Formula, Method, Remark, Result
LaGe/Ge(110) interface, r2SCAN, -, interface energy 0.490 J/m²
Pm-3m Ti3AlN(110) on Fd-3m Ca2Nb2O7(110), r2SCAN+rVV10, -, shortest distance across 1.82 Å; interface dipole -0.219 eV
film of Pn-3m Cu2O(110) on Fm-3m NaBr(110), r2SCAN+rVV10, -, work of separation 1.14 J/m²; shortest distance across 2.26 Å; interface dipole 0.987 eV
Bi(0001) on a ZrO2(101) (tetragonal zirconia type) substrate, r2SCAN+rVV10, this method failed a lab check: a work of adhesion's change between two substrates, work of separation 0.330 J/m²; work of adhesion (at most twice the metal's surface energy) 0.332 J/m²; contact angle 86.1 degrees